Calculated properties

Within HSE06, a S substitutional on As (S_As) in triclinic Al3InAsSb3 in #1 (1/4 substitution) is found to have a computed max. energy gap near EF of 0.680 eV and a computed HOMO-LUMO gap of 0.000 eV.
Within HSE06, P substituting for Te (site 2 of 2) in Ca4SeTe3 in Cmmm (8.33% P) is found to have a computed max. energy gap near EF of 2.227 eV and a computed HOMO-LUMO gap of 0.000 eV.